DFT results

Calculations on rhombohedral Mn2AuN (R-3m, No. 166) with PET-OMat-S (machine-learned potential) yield a ΔEf of -0.23 eV per atom.

With DFT-LDA, we obtain for tetragonal Y5Bi4Se (I4/m, No. 87) (remark: doubtful: it includes the strain energy of another functional's geometry) a ΔEf of -1.18 eV per atom.

With HSE06 hybrid DFT, we obtain for YVO3 (Pnma) a ΔEf of -3.30 eV per atom.

With HSE06 hybrid DFT, we obtain for orthorhombic Li2ZrCoCu2Al3 (Amm2, No. 38) a ΔEf of -0.19 eV per atom.

Calculations on Ta2NbMo3 (P4/mmm) with PET-OMat-S (machine-learned potential) yield a ΔEf of -0.15 eV per atom.

With AM05, we obtain for rhombohedral HgIn4As4Se (R3m, No. 160) (remark: doubtful: it includes the strain energy of another functional's geometry) a ΔEf of -0.26 eV per atom.

Calculations on monoclinic Ba2CaB2S6 (C2/m, No. 12) with PET-OMAD-S (machine-learned potential) yield a ΔEf of -1.42 eV per atom.

Calculations on Cu2SnSeTe2 (Cmc21) with PBEsol+D3 yield a ΔEf of -0.11 eV per atom.

With r2SCAN-L, we obtain for tetragonal Cs2TaBr4I2 (I4/mmm, No. 139) a ΔEf of -1.48 eV per atom.

Calculations on orthorhombic In2Ga6As3PSb4 (Fmm2, No. 42) with r2SCAN meta-GGA yield a ΔEf of -0.30 eV per atom.

Calculations on a 2D form of rhombohedral Sb2SSe2 (R3m, No. 160) (1 layer) with r2SCAN+D3(BJ) yield a ΔEf of -0.22 eV per atom.

With r2SCAN meta-GGA, we obtain for Sr2HfSe4 (P21/m) a ΔEf of -1.92 eV per atom.

With PBEsol+D3(BJ), we obtain for monoclinic Ga4Se3S (C2/m, No. 12) (remark: doubtful: it includes the strain energy of another functional's geometry) a ΔEf of -0.56 eV per atom.

Calculations on Ca2HfBiO6 (C2/m) with optPBE-vdW (remark: doubtful: it includes the strain energy of another functional's geometry) yield a ΔEf of -2.78 eV per atom.

With MACE-MPA-0 (machine-learned potential), we obtain for monoclinic Sc4BBr3Cl2 (C2/m, No. 12) a ΔEf of -1.58 eV per atom.

Calculations on tetragonal CoInSn (P4/mbm, No. 127) with r2SCAN+rVV10 yield a ΔEf of 0.04 eV per atom.

With vdW-DF-cx, we obtain for HfSeTe (Cm) (remark: doubtful: it includes the strain energy of another functional's geometry) a ΔEf of -1.11 eV per atom.

With MACE-MPA-0 (machine-learned potential), we obtain for CrZrTaC3 (Imm2) a ΔEf of -0.43 eV per atom.

Calculations on rhombohedral Mg4Au3In (R-3m, No. 166) with PET-OMat-S (machine-learned potential) yield a ΔEf of -0.48 eV per atom.

Calculations on rhombohedral AuCoS2 (R-3m, No. 166) with GAM (remark: doubtful: it includes the strain energy of another functional's geometry) yield a ΔEf of 0.02 eV per atom.

With PET-MAD-S 1.6+D3(BJ) (machine-learned potential), we obtain for Mg4TeS3 (Amm2) a ΔEf of -1.49 eV per atom.

Calculations on trigonal CsInBiH (P3m1, No. 156) with r2SCAN meta-GGA yield a ΔEf of -0.36 eV per atom.

With PBEsol+D3(BJ), we obtain for Bi2Sb4Se4Te5 (Cm) (remark: doubtful: it includes the strain energy of another functional's geometry) a ΔEf of -0.18 eV per atom.

Calculations on cubic Ca2AuBi (Fm-3m, No. 225) with LAK (remark: doubtful: it includes the strain energy of another functional's geometry) yield a ΔEf of -0.84 eV per atom.

With BEEF-vdW, we obtain for monoclinic Ga3AlAs2Sb2 (Cm, No. 8) (remark: doubtful: it includes the strain energy of another functional's geometry) a ΔEf of -0.22 eV per atom.

Calculations on monoclinic Sn2SeSO10 (C2, No. 5) with WC yield a ΔEf of -0.95 eV per atom.

With r2SCAN meta-GGA, we obtain for Ga2Sn4BiAs (I-4) a ΔEf of -0.01 eV per atom.

With DFT-LDA, we obtain for a 2D form of orthorhombic BiNO4 (Aem2, No. 39) (1 layer) (remark: doubtful: it includes the strain energy of another functional's geometry) a ΔEf of -0.89 eV per atom.

With r2SCAN meta-GGA, we obtain for monoclinic TaNbS5 (C2, No. 5) a ΔEf of -0.90 eV per atom.

With SevenNet-0 (machine-learned potential), we obtain for CuBiSF2 (Cmcm) a ΔEf of -1.29 eV per atom.

With PET-OMat-S+D3(BJ) (machine-learned potential), we obtain for orthorhombic BiSeCl (Pnma, No. 62) a ΔEf of -0.79 eV per atom.

With r2SCAN meta-GGA, we obtain for a 2D form of rhombohedral ZrTeHI (R3m, No. 160) (1 layer) (remark: doubtful: it includes the strain energy of another functional's geometry) a ΔEf of -0.99 eV per atom.